Relaxed structures from a DFT study of these cases:
- a regular Si-Si bond with added H and OH near the interface of SiO2 on Si(001) (model 3)
- a regular Si-Si bond near the interface of SiO2 on Si(001) (model 3)

They can include metastable forms and reference structures, such as a clean host or a free molecule. Learned potentials proposed many of the starting structures, and made any amorphous part.

A periodic cell (H8O70Si133, charge +1, net moment 1 μB), relaxed in r2SCAN:
211
Lattice="10.8886 0 0 0 10.8886 0 0.5359 0.1607 30.0152" pbc="T T T"
O 2.808 8.198 0.134
O 8.32 2.716 0.24
Si 4.401 4.109 0.649
Si 1.647 7.112 0.582
Si 3.925 9.323 0.608
Si 1.275 1.31 0.716
Si 9.138 9.102 0.736
Si 7.251 1.576 0.77
Si 9.429 3.789 0.825
Si 7.451 7.384 0.755
Si 2.813 5.422 1.83
Si 2.829 0.046 1.949
Si 5.577 8.222 1.923
Si 8.325 5.532 1.96
Si 0.095 8.218 1.954
Si 5.687 2.78 2.061
Si 8.308 10.855 2.081
Si 0.048 2.646 2.174
Si 4.225 6.771 3.238
Si 4.235 1.389 3.31
Si 1.497 4.106 3.312
Si 1.465 9.575 3.327
Si 6.996 4.174 3.393
Si 9.726 6.8 3.361
Si 6.849 9.577 3.388
Si 9.64 1.276 3.501
Si 2.865 8.163 4.613
Si 5.544 0.051 4.746
Si 8.307 2.747 4.744
Si 2.871 2.75 4.667
Si 0.176 5.449 4.724
Si 5.567 5.482 4.7
Si 8.296 8.184 4.665
Si 0.159 10.857 4.792
Si 1.539 6.826 6.048
Si 6.949 6.838 6.045
Si 4.191 9.523 6.036
Si 1.522 1.384 6.057
Si 6.931 1.401 6.09
Si 4.226 4.101 6.052
Si 9.699 4.084 6.077
Si 9.651 9.506 6.09
Si 0.165 2.721 7.429
Si 5.582 2.759 7.432
Si 2.885 5.465 7.422
Si 8.317 5.463 7.389
Si 0.154 8.157 7.417
Si 5.586 8.195 7.4
Si 2.856 10.895 7.404
Si 8.309 10.911 7.428
Si 4.216 1.374 8.749
Si 9.685 1.373 8.797
Si 1.526 4.081 8.77
Si 6.968 4.122 8.768
Si 4.26 6.824 8.782
Si 9.685 6.794 8.764
Si 1.507 9.534 8.773
Si 6.937 9.553 8.774
Si 2.891 2.729 10.132
Si 8.331 2.777 10.13
Si 11.05 5.429 10.111
Si 5.625 5.466 10.15
Si 2.899 8.195 10.127
Si 8.303 8.154 10.094
Si 5.571 10.934 10.109
Si 11.041 10.876 10.146
Si 6.909 1.444 11.439
Si 1.556 6.77 11.433
Si 1.545 1.347 11.481
Si 4.265 4.09 11.493
Si 9.698 4.12 11.523
Si 6.989 6.818 11.525
Si 9.649 9.491 11.46
Si 4.257 9.569 11.499
Si 8.226 10.907 12.704
Si 11.092 2.726 12.808
Si 2.94 5.466 12.839
Si 11.031 8.063 12.753
Si 5.637 8.219 12.845
Si 5.614 2.784 12.91
Si 8.354 5.484 12.931
Si 2.905 10.912 12.888
Si 9.603 1.365 14.004
Si 1.493 9.423 14.062
Si 1.591 4.068 14.163
Si 4.285 6.879 14.2
Si 6.97 9.603 14.212
Si 4.291 1.381 14.28
Si 6.975 4.163 14.313
Si 9.761 6.801 14.318
Si 10.531 10.396 15.057
Si 8.786 8.684 15.41
Si 8.319 2.625 15.504
Si 2.763 8.103 15.521
Si 3.002 2.825 15.605
Si 11.112 5.312 15.603
Si 5.728 5.702 15.649
Si 5.592 10.87 15.675
O 11.102 0.118 16.628
O 2.094 1.956 16.712
Si 10.055 3.539 16.748
Si 4.179 4.465 16.849
Si 3.931 9.616 16.824
Si 1.781 6.453 16.938
Si 7.248 1.119 16.96
Si 0.584 1.729 17.218
H 11.094 10.314 17.343
O 2.988 5.452 17.409
Si 6.696 7.049 17.41
H 3.009 10.578 17.488
O 8.365 10.91 17.502
Si 8.744 9.323 17.665
O 4.987 3.881 18.132
H 9.714 3.888 18.145
O 10.318 8.942 18.07
O 6.774 1.962 18.269
O 1.14 7.014 18.327
Si 5.107 8.479 18.434
O 0.451 1.307 18.751
Si 6.293 3.36 18.929
O 7.523 4.428 18.945
O 9.513 6.436 18.878
Si 10.673 7.583 18.985
O 8.099 8.864 19.094
Si 7.936 6.013 19.174
H 7.277 9.339 19.326
O 5.709 9.794 19.297
O 4.428 7.541 19.586
Si 10.91 1.173 20.301
O 5.791 3.069 20.42
O 9.297 1.031 20.503
O 10.978 8.063 20.489
O 7.752 6.284 20.773
Si 5.519 10.344 20.838
O 0.682 10.673 20.825
O 4.602 0.765 20.93
O 0.566 2.505 20.988
O 3.195 2.934 21.06
Si 4.412 7.615 21.213
Si 4.666 2.34 21.321
O 7.008 10.712 21.319
Si 10.912 9.342 21.489
O 1.506 4.878 21.59
O 2.915 7.213 21.644
O 4.817 9.133 21.65
Si 8.544 0.151 21.661
Si 1.76 3.269 21.755
O 9.352 9.648 21.807
O 5.461 6.599 21.886
Si 6.965 6.085 22.184
Si 2.266 5.993 22.483
O 6.969 4.529 22.652
O 5.171 2.551 22.842
O 0.816 9.031 22.848
O 8.624 0.977 23.03
O 3.482 5.199 23.19
O 1.666 2.717 23.26
O 7.583 6.969 23.392
O 1.312 6.584 23.635
Si 6.201 3.508 23.659
H 2.135 3.159 23.978
Si 0.608 7.976 24.058
O 9.937 7.686 24.217
Si 8.063 1.2 24.524
O 7.192 2.563 24.507
O 5.381 4.399 24.73
Si 3.938 5.109 24.731
Si 8.503 7.191 24.711
O 7.167 10.789 24.935
O 2.789 4.166 25.383
O 4.024 6.58 25.371
O 1.212 8.557 25.418
O 9.334 1.415 25.498
O 8.651 5.783 25.511
O 7.924 8.348 25.691
O 5.411 8.839 25.757
H 2.763 10.53 25.769
Si 6.865 9.549 25.946
O 0.746 2.69 26.195
Si 4.521 7.671 26.464
Si 2.099 9.422 26.462
Si 10.136 2.225 26.644
Si 2.028 3.548 26.668
O 9.314 3.589 26.97
Si 8.933 5.168 26.985
O 3.219 8.406 27.085
O 3.093 2.585 27.404
O 5.241 4.163 27.446
O 6.939 10.183 27.439
O 1.634 4.791 27.608
O 5.385 6.843 27.567
O 1.128 10.022 27.607
O 5.385 1.454 27.732
O 10.164 6.01 27.658
O 7.579 5.346 27.843
O 10.306 1.189 27.883
Si 4.559 2.808 28.042
Si 5.999 5.445 28.12
Si 6.15 0.236 28.493
Si 0.556 5.54 28.545
Si 11 10.79 28.597
O 9.908 9.733 29.173
O 1.34 6.752 29.276
H 7.709 7.3 29.337
O 5.083 10.196 29.284
O 7.203 0.928 29.494
O 4.434 3.083 29.634
O 10.893 4.462 29.605
H 2.333 2.393 29.722
O 5.757 5.356 29.727
O 0.886 0.379 29.93

A periodic cell (H8O70Si133, charge +2), relaxed in r2SCAN:
211
Lattice="10.8886 0 0 0 10.8886 0 0.5359 0.1607 30.0152" pbc="T T T"
O 2.804 8.194 0.142
O 8.321 2.706 0.247
Si 4.397 4.102 0.63
Si 1.642 7.106 0.574
Si 3.924 9.318 0.601
Si 1.268 1.301 0.704
Si 7.441 7.375 0.745
Si 9.127 9.096 0.72
Si 7.248 1.567 0.761
Si 9.43 3.784 0.818
Si 2.81 5.415 1.831
Si 2.821 0.04 1.949
Si 5.572 8.212 1.925
Si 8.313 5.525 1.96
Si 0.082 8.212 1.953
Si 5.675 2.771 2.058
Si 8.302 10.843 2.085
Si 0.05 2.639 2.172
Si 4.215 6.765 3.235
Si 4.224 1.383 3.308
Si 1.49 4.101 3.311
Si 1.452 9.569 3.32
Si 6.983 4.165 3.386
Si 9.713 6.795 3.359
Si 6.839 9.568 3.389
Si 9.63 1.274 3.494
Si 2.85 8.155 4.617
Si 5.531 0.043 4.75
Si 2.859 2.742 4.673
Si 8.292 2.74 4.749
Si 0.163 5.441 4.725
Si 5.552 5.476 4.705
Si 8.282 8.174 4.673
Si 0.144 10.847 4.796
Si 1.523 6.818 6.049
Si 4.177 9.515 6.037
Si 1.508 1.373 6.058
Si 6.917 1.391 6.093
Si 4.213 4.093 6.055
Si 9.685 4.077 6.078
Si 6.935 6.826 6.051
Si 9.633 9.498 6.095
Si 0.148 2.709 7.433
Si 5.565 2.751 7.439
Si 8.301 5.449 7.399
Si 2.866 5.457 7.43
Si 0.138 8.146 7.423
Si 5.566 8.185 7.407
Si 2.84 10.883 7.413
Si 8.289 10.901 7.439
Si 4.199 1.366 8.755
Si 9.668 1.362 8.804
Si 1.508 4.068 8.774
Si 6.951 4.108 8.778
Si 4.239 6.816 8.79
Si 9.668 6.782 8.771
Si 1.486 9.524 8.779
Si 6.913 9.54 8.782
Si 2.871 2.719 10.14
Si 8.31 2.758 10.142
Si 11.028 5.411 10.121
Si 8.283 8.144 10.099
Si 2.872 8.185 10.14
Si 5.544 10.924 10.123
Si 5.606 5.457 10.157
Si 11.02 10.865 10.156
Si 1.533 6.751 11.443
Si 1.526 1.334 11.49
Si 6.896 1.417 11.454
Si 4.25 4.075 11.496
Si 9.68 4.097 11.535
Si 6.971 6.809 11.53
Si 9.631 9.472 11.467
Si 4.226 9.558 11.512
Si 8.21 10.875 12.728
Si 11.075 2.705 12.825
Si 2.924 5.45 12.843
Si 11.001 8.041 12.763
Si 5.613 8.212 12.846
Si 5.598 2.766 12.912
Si 8.333 5.468 12.934
Si 2.87 10.905 12.912
Si 9.577 1.337 14.028
Si 1.453 9.395 14.077
Si 1.57 4.065 14.17
Si 4.267 6.87 14.195
Si 6.928 9.589 14.236
Si 4.274 1.376 14.287
Si 6.956 4.147 14.311
Si 9.734 6.776 14.333
Si 10.493 10.371 15.103
Si 8.306 2.627 15.511
Si 2.754 8.096 15.523
Si 8.657 8.583 15.489
Si 3 2.838 15.601
Si 11.101 5.31 15.621
Si 5.738 5.717 15.633
Si 5.571 10.877 15.696
O 11.121 0.121 16.635
O 2.104 1.976 16.721
Si 10.045 3.535 16.757
Si 3.912 9.613 16.831
Si 4.185 4.482 16.855
Si 1.78 6.457 16.945
Si 7.238 1.134 16.974
Si 0.594 1.741 17.223
Si 6.788 7.103 17.325
O 2.987 5.456 17.41
H 11.146 10.325 17.355
H 2.987 10.554 17.521
O 8.373 10.934 17.513
Si 8.769 9.367 17.716
O 4.984 3.882 18.128
O 10.336 8.958 18.074
H 9.704 3.873 18.155
O 6.779 1.978 18.284
O 1.163 7.039 18.334
Si 5.164 8.511 18.405
O 0.458 1.315 18.751
Si 6.295 3.384 18.931
O 7.511 4.469 18.901
O 9.542 6.45 18.872
Si 10.697 7.599 18.999
O 8.12 8.88 19.126
Si 7.965 6.036 19.158
O 5.733 9.835 19.261
H 7.305 9.36 19.373
O 4.575 7.504 19.549
Si 10.92 1.191 20.305
O 5.804 3.114 20.426
O 9.307 1.043 20.5
O 10.99 8.086 20.498
O 7.758 6.294 20.751
Si 5.533 10.37 20.813
O 0.697 10.693 20.825
O 4.628 0.795 20.91
O 0.576 2.528 20.977
O 3.208 2.95 21.056
Si 4.463 7.613 21.179
Si 4.681 2.367 21.321
O 7.026 10.71 21.299
Si 10.929 9.367 21.501
O 1.52 4.897 21.569
O 2.956 7.201 21.563
O 4.819 9.148 21.593
Si 8.553 0.168 21.662
Si 1.771 3.289 21.746
O 9.37 9.671 21.82
O 5.497 6.625 21.907
Si 6.999 6.096 22.183
Si 2.299 6.012 22.445
O 6.996 4.542 22.654
O 5.19 2.569 22.84
O 0.839 9.062 22.854
O 8.611 1.005 23.023
O 3.505 5.215 23.168
O 1.669 2.738 23.25
O 7.641 6.982 23.372
O 1.362 6.621 23.599
Si 6.217 3.527 23.663
H 2.141 3.174 23.969
Si 0.648 7.995 24.056
O 9.983 7.685 24.236
Si 8.062 1.213 24.525
O 7.197 2.579 24.521
O 5.391 4.423 24.724
Si 3.943 5.125 24.715
Si 8.539 7.2 24.708
O 7.17 10.799 24.932
O 2.794 4.179 25.366
O 4.019 6.592 25.366
O 1.261 8.57 25.413
O 9.34 1.415 25.493
O 8.66 5.788 25.508
O 7.949 8.361 25.677
O 5.43 8.832 25.745
H 2.787 10.558 25.805
Si 6.879 9.55 25.935
O 0.754 2.691 26.178
Si 4.534 7.673 26.458
Si 2.126 9.433 26.474
Si 10.147 2.226 26.633
Si 2.035 3.55 26.648
O 9.327 3.589 26.968
Si 8.941 5.167 26.978
O 3.247 8.418 27.099
O 3.1 2.584 27.381
O 5.254 4.153 27.439
O 6.944 10.175 27.435
O 1.639 4.782 27.606
O 5.396 6.836 27.558
O 1.137 10.009 27.619
O 5.386 1.445 27.73
O 10.169 6.011 27.656
O 7.59 5.339 27.844
O 10.321 1.19 27.875
Si 4.562 2.802 28.026
Si 6.008 5.438 28.109
Si 6.153 0.227 28.483
Si 0.56 5.534 28.535
Si 11 10.785 28.589
O 9.898 9.732 29.164
O 1.344 6.746 29.27
H 7.692 7.291 29.329
O 5.088 10.189 29.285
O 7.205 0.919 29.491
O 4.423 3.079 29.622
O 10.893 4.464 29.606
H 2.326 2.374 29.701
O 5.758 5.349 29.719
O 0.869 0.366 29.94

A periodic cell (H8O70Si133, charge +2), relaxed in r2SCAN:
211
Lattice="10.8886 0 0 0 10.8886 0 0.5359 0.1607 30.0152" pbc="T T T"
O 2.8 8.211 0.141
O 8.32 2.718 0.25
Si 4.408 4.11 0.611
Si 1.638 7.122 0.558
Si 3.925 9.335 0.582
Si 1.272 1.313 0.676
Si 7.444 7.387 0.728
Si 9.131 9.113 0.704
Si 7.248 1.575 0.751
Si 9.431 3.799 0.804
Si 2.816 5.428 1.824
Si 2.825 0.06 1.939
Si 5.576 8.226 1.915
Si 8.314 5.542 1.957
Si 0.083 8.231 1.956
Si 5.677 2.783 2.059
Si 8.31 10.856 2.088
Si 0.06 2.652 2.157
Si 4.218 6.782 3.22
Si 4.228 1.394 3.302
Si 1.494 4.114 3.299
Si 1.462 9.589 3.306
Si 6.986 4.181 3.375
Si 9.715 6.808 3.354
Si 6.843 9.578 3.38
Si 9.641 1.296 3.478
Si 2.858 8.173 4.62
Si 2.86 2.755 4.677
Si 0.167 5.455 4.726
Si 5.557 5.497 4.703
Si 8.283 8.185 4.684
Si 5.537 0.056 4.751
Si 8.3 2.76 4.751
Si 0.155 10.869 4.793
Si 4.22 4.111 6.041
Si 1.529 6.834 6.041
Si 4.186 9.53 6.038
Si 1.513 1.391 6.064
Si 6.928 1.405 6.083
Si 9.692 4.093 6.08
Si 6.933 6.835 6.058
Si 9.646 9.52 6.077
Si 5.574 2.769 7.439
Si 2.875 5.473 7.433
Si 8.304 5.459 7.42
Si 0.144 8.171 7.423
Si 5.565 8.197 7.431
Si 2.85 10.897 7.431
Si 8.306 10.919 7.439
Si 0.151 2.731 7.458
Si 4.221 1.384 8.752
Si 9.673 1.373 8.816
Si 1.522 4.098 8.78
Si 6.954 4.107 8.792
Si 4.232 6.823 8.805
Si 9.672 6.815 8.762
Si 1.491 9.536 8.785
Si 6.942 9.553 8.772
Si 2.89 2.739 10.147
Si 11.037 5.464 10.125
Si 8.297 8.165 10.126
Si 5.584 10.937 10.12
Si 8.304 2.75 10.185
Si 5.612 5.469 10.181
Si 2.852 8.187 10.175
Si 11.029 10.879 10.183
Si 1.551 1.356 11.486
Si 6.908 1.388 11.517
Si 4.256 4.09 11.514
Si 9.682 4.147 11.498
Si 1.493 6.789 11.513
Si 6.978 6.826 11.542
Si 9.641 9.494 11.501
Si 4.261 9.566 11.468
Si 11.081 2.768 12.779
Si 8.237 10.845 12.831
Si 5.598 2.772 12.948
Si 2.91 5.46 12.872
Si 8.355 5.491 12.946
Si 10.968 8.103 12.883
Si 5.602 8.226 12.86
Si 2.946 10.916 12.874
Si 9.627 1.417 13.979
Si 1.563 9.455 14.059
Si 1.558 4.063 14.182
Si 4.259 6.877 14.208
Si 4.278 1.37 14.317
Si 6.98 4.156 14.304
Si 6.923 9.518 14.311
Si 9.656 6.816 14.428
Si 10.837 10.7 15.129
H 9.822 9.64 15.368
Si 8.374 2.677 15.506
Si 2.988 2.837 15.643
Si 11.097 5.336 15.617
Si 5.691 5.657 15.619
Si 2.776 8.127 15.559
Si 5.605 10.886 15.719
Si 8.158 8.144 15.804
O 0.428 0.367 16.568
Si 10.098 3.576 16.785
Si 4.188 4.446 16.806
Si 7.336 1.141 16.942
O 2.2 2.178 16.934
Si 3.941 9.639 16.865
Si 1.794 6.446 16.953
Si 0.66 1.796 17.288
Si 6.724 7.008 17.282
O 3.02 5.45 17.374
O 8.531 10.98 17.379
H 3.015 10.588 17.536
Si 8.896 9.398 17.62
O 10.398 8.856 17.97
O 5.017 3.827 18.054
H 9.671 3.977 18.137
O 6.84 1.94 18.27
O 1.162 6.925 18.365
Si 5.173 8.462 18.407
O 0.439 1.493 18.832
O 9.508 6.412 18.843
Si 6.3 3.334 18.904
O 7.506 4.425 18.937
Si 10.679 7.557 18.944
O 8.183 8.976 19.031
Si 7.94 6.004 19.125
H 7.36 9.442 19.257
O 5.743 9.777 19.28
O 4.543 7.469 19.541
Si 10.877 1.172 20.33
O 5.749 3.06 20.379
O 9.26 0.998 20.499
O 10.947 8.03 20.459
O 7.711 6.319 20.711
Si 5.515 10.314 20.823
O 0.65 10.64 20.762
O 4.61 0.742 20.913
O 3.16 2.879 21.068
O 0.503 2.422 21.181
Si 4.421 7.572 21.166
Si 4.648 2.317 21.299
Si 10.898 9.316 21.443
O 6.99 10.661 21.357
O 2.918 7.133 21.542
O 1.481 4.813 21.637
O 4.767 9.104 21.596
Si 8.532 10.999 21.659
Si 1.749 3.206 21.822
O 9.347 9.613 21.814
O 5.462 6.601 21.913
Si 6.977 6.092 22.144
Si 2.272 5.96 22.45
O 6.992 4.533 22.607
O 5.182 2.556 22.812
O 0.827 9.019 22.797
O 8.634 0.946 23.027
O 3.499 5.191 23.172
O 1.758 2.683 23.343
O 7.631 6.966 23.346
Si 6.219 3.515 23.614
O 1.36 6.596 23.616
H 2.285 3.144 24.003
Si 0.641 7.984 24.018
O 9.978 7.677 24.233
Si 8.072 1.21 24.504
O 7.212 2.577 24.475
O 5.413 4.41 24.701
Si 3.973 5.125 24.701
Si 8.527 7.194 24.673
O 7.168 10.816 24.953
O 4.061 6.595 25.346
O 2.837 4.198 25.402
O 1.253 8.592 25.37
O 9.342 1.43 25.488
O 8.646 5.788 25.493
O 7.932 8.351 25.654
O 5.42 8.859 25.763
H 2.796 10.563 25.799
Si 6.883 9.553 25.928
O 0.759 2.715 26.191
Si 4.532 7.681 26.446
Si 2.119 9.432 26.439
Si 10.149 2.241 26.62
Si 2.048 3.563 26.652
O 9.325 3.6 26.974
Si 8.938 5.177 26.957
O 3.226 8.404 27.077
O 3.101 2.586 27.397
O 5.263 4.162 27.437
O 6.963 10.164 27.442
O 1.654 4.791 27.622
O 10.171 6.023 27.637
O 5.387 6.85 27.565
O 1.132 10.006 27.597
O 5.404 1.454 27.719
O 7.596 5.359 27.843
O 10.324 1.205 27.87
Si 4.572 2.807 28.014
Si 6.012 5.453 28.095
Si 6.164 0.229 28.465
Si 0.558 5.551 28.517
Si 11.007 10.795 28.562
O 9.902 9.748 29.156
O 1.331 6.766 29.267
H 7.698 7.3 29.313
O 5.086 10.204 29.271
O 7.204 0.918 29.494
O 4.442 3.078 29.618
O 10.886 4.491 29.6
H 2.33 2.397 29.685
O 5.767 5.36 29.713
O 0.884 0.37 29.918

A periodic cell (H8O70Si133, charge +1, net moment 1 μB), relaxed in r2SCAN:
211
Lattice="10.8886 0 0 0 10.8886 0 0.5359 0.1607 30.0152" pbc="T T T"
O 2.826 8.225 0.142
O 8.33 2.741 0.245
Si 4.399 4.123 0.634
Si 1.672 7.136 0.599
Si 3.945 9.347 0.616
Si 1.289 1.308 0.697
Si 9.15 9.113 0.743
Si 7.264 1.595 0.768
Si 9.442 3.806 0.845
Si 7.459 7.404 0.764
Si 2.828 5.442 1.838
Si 5.588 8.244 1.933
Si 2.844 0.071 1.953
Si 5.685 2.795 2.049
Si 8.33 5.552 1.967
Si 0.105 8.236 1.964
Si 8.318 10.874 2.081
Si 0.063 2.648 2.168
Si 4.231 6.797 3.246
Si 4.238 1.417 3.318
Si 1.5 4.123 3.311
Si 1.469 9.605 3.33
Si 6.989 4.197 3.387
Si 9.728 6.823 3.368
Si 6.855 9.603 3.394
Si 9.645 1.297 3.504
Si 2.866 8.192 4.615
Si 5.548 0.078 4.75
Si 2.872 2.779 4.676
Si 8.307 2.774 4.738
Si 0.178 5.471 4.724
Si 5.569 5.509 4.704
Si 8.296 8.209 4.673
Si 0.161 10.885 4.799
Si 1.536 6.858 6.047
Si 4.188 9.557 6.04
Si 1.517 1.417 6.067
Si 6.931 1.434 6.092
Si 4.224 4.138 6.057
Si 9.693 4.114 6.077
Si 6.943 6.865 6.055
Si 9.647 9.538 6.092
Si 2.854 0.041 7.411
Si 8.306 0.056 7.43
Si 0.156 2.759 7.437
Si 5.581 2.795 7.432
Si 2.881 5.504 7.426
Si 8.312 5.489 7.396
Si 0.152 8.193 7.415
Si 5.576 8.228 7.407
Si 4.209 1.422 8.751
Si 9.672 1.409 8.804
Si 1.52 4.126 8.774
Si 6.962 4.148 8.783
Si 9.677 6.835 8.757
Si 4.242 6.868 8.797
Si 1.496 9.573 8.776
Si 6.924 9.593 8.774
Si 5.558 0.092 10.108
Si 2.887 2.779 10.138
Si 5.616 5.506 10.149
Si 11.042 5.481 10.108
Si 2.871 8.239 10.146
Si 8.298 8.198 10.086
Si 11.042 10.929 10.149
Si 8.312 2.791 10.156
Si 9.639 9.546 11.443
Si 1.541 1.405 11.494
Si 6.878 1.461 11.482
Si 4.257 4.143 11.504
Si 9.696 4.159 11.505
Si 1.519 6.821 11.462
Si 6.98 6.863 11.511
Si 4.227 9.641 11.497
Si 8.222 10.913 12.727
Si 11.101 2.8 12.814
Si 2.917 5.512 12.848
Si 10.982 8.136 12.765
Si 5.614 8.279 12.802
Si 2.897 0.101 12.921
Si 5.575 2.823 12.941
Si 8.342 5.505 12.899
Si 9.55 1.454 13.953
Si 1.458 9.479 14.053
Si 1.607 4.116 14.213
Si 4.262 6.965 14.164
Si 6.938 9.612 14.213
Si 6.975 4.195 14.302
Si 9.717 6.84 14.284
Si 4.248 1.47 14.374
Si 10.853 10.861 15.145
Si 8.365 2.714 15.519
Si 2.8 8.239 15.508
Si 11.132 5.439 15.57
Si 5.741 5.793 15.567
Si 8.364 8.301 15.568
Si 5.628 10.945 15.666
Si 3.079 3.024 15.763
O 0.936 0.895 16.081
Si 10.109 3.695 16.731
Si 3.938 9.768 16.838
Si 7.324 1.146 16.949
Si 4.252 4.69 16.903
Si 1.799 6.612 16.891
Si 6.79 7.323 17.042
Si 9.512 9.752 17.021
Si 0.792 2.04 17.222
O 2.323 2.595 17.206
O 3.027 5.666 17.453
H 10.905 9.966 17.499
H 3.026 10.751 17.481
O 8.458 10.934 17.475
O 5.134 4.105 18.15
H 9.656 4.071 18.076
O 6.761 1.98 18.236
O 1.016 7.3 18.17
Si 5.276 8.652 18.318
O 7.559 6.788 18.45
O 9.476 8.527 18.504
O 0.331 1.302 18.581
H 8.607 8.04 18.552
Si 6.321 3.361 18.958
O 7.639 4.307 19.144
Si 10.665 7.463 19.164
O 5.985 9.854 19.204
O 9.836 6.084 19.329
O 4.728 7.565 19.426
Si 8.239 5.753 19.519
Si 10.911 1.28 20.164
O 5.754 3.045 20.413
O 9.316 1.179 20.49
O 11.155 8.159 20.516
O 0.604 2.652 20.743
Si 5.664 10.374 20.72
O 4.614 0.709 20.794
O 0.704 10.814 20.771
O 3.194 2.88 21.081
O 7.992 6.128 21.056
Si 4.606 7.619 21.053
Si 4.654 2.254 21.288
O 7.043 10.899 21.343
O 1.624 4.98 21.412
O 3.085 7.247 21.448
O 5.018 9.118 21.519
Si 10.96 9.482 21.452
Si 8.595 0.257 21.626
Si 1.746 3.361 21.63
O 9.363 9.714 21.622
O 5.575 6.559 21.777
Si 6.987 6.007 22.323
Si 2.371 6.089 22.325
O 5.168 2.402 22.814
O 6.898 4.457 22.762
O 0.763 9.216 22.875
O 8.747 0.968 23.058
O 1.453 2.887 23.138
O 3.514 5.272 23.129
O 1.375 6.734 23.411
O 7.5 6.92 23.552
Si 6.124 3.375 23.694
H 1.871 3.32 23.892
Si 0.604 8.035 23.977
O 9.942 7.654 24.124
Si 8.111 1.157 24.53
O 7.154 2.461 24.526
O 5.23 4.212 24.745
Si 3.891 5.099 24.684
Si 8.553 7.17 24.764
O 7.263 10.711 24.914
O 2.642 4.271 25.308
O 4.103 6.548 25.345
O 1.198 8.514 25.384
O 9.342 1.424 25.538
O 8.757 5.761 25.541
O 5.487 8.803 25.747
H 2.733 10.505 25.711
O 8.023 8.324 25.777
Si 6.934 9.516 25.966
O 0.75 2.696 26.206
Si 4.563 7.654 26.439
Si 2.095 9.39 26.418
Si 2.027 3.581 26.638
Si 10.153 2.224 26.681
O 9.338 3.584 27.042
Si 8.986 5.169 27.032
O 3.242 8.39 27.018
O 3.162 2.638 27.287
O 5.328 4.174 27.441
O 6.96 10.197 27.439
O 1.67 4.779 27.648
O 5.402 6.85 27.577
O 1.136 9.984 27.58
O 5.4 1.465 27.734
O 10.211 6.019 27.696
O 10.348 1.177 27.905
O 7.625 5.394 27.864
Si 4.593 2.838 28.007
Si 6.041 5.465 28.133
Si 6.171 0.251 28.492
Si 0.601 5.547 28.579
Si 11.034 10.761 28.593
O 9.929 9.721 29.175
O 1.385 6.768 29.287
H 7.71 7.335 29.345
O 5.107 10.213 29.289
O 7.227 0.948 29.487
O 4.407 3.129 29.594
O 10.93 4.482 29.645
H 2.323 2.381 29.679
O 5.782 5.37 29.736
O 0.94 0.333 29.922
